| crystal | symmetry | case | functional | remark | formation energy [eV] |
|---|---|---|---|---|---|
| Fe$_{3}$PtPdNi$_{3}$ | P4mm | neutral Pt$_{\mathrm{Pd}}$ center, 32-atom cell, chemical potentials of the pure elements | HSE06 hybrid DFT | doubtful: it includes the strain energy of another functional's geometry | -0.66 |